{"compound": "interstitial O defect in the near-interface region of a SiO2/4H-SiC(1-100) stack", "system": "0.0 Å into 4H-SiC from interface 2, bonded to 1 C + 1 Si at charge +1 and to 2 Si at charge -2", "method": "r2SCAN", "remark": "one site in one model; a metastable level in HSE06; its rebonding leaves an atom further out short of a bond; the defect moves or rebonds away from this site; its depth differs with its charge; the same calculation in HSE06 missed its lab check", "(-1/-2) charge transition level above the VBM of 4H-SiC [eV]": 1.98}